{"formula": "defect chalcopyrite HgAl2Te4", "case": "temperature: 600 K", "xc": "r²SCAN+rVV10", "cutoff frequency for 50% of the phonon heat transport in 100 nm grains [cm⁻¹]": 27, "cutoff frequency for 90% of the phonon heat transport in 100 nm grains [cm⁻¹]": 83}
{"formula": "BaSrMnO4", "sg": "I4mm, #107", "case": "temperature: 300 K", "xc": "r²SCAN+U", "cutoff frequency for 50% of the phonon heat transport in 100 nm grains [cm⁻¹]": 89, "cutoff frequency for 90% of the phonon heat transport in 100 nm grains [cm⁻¹]": 344}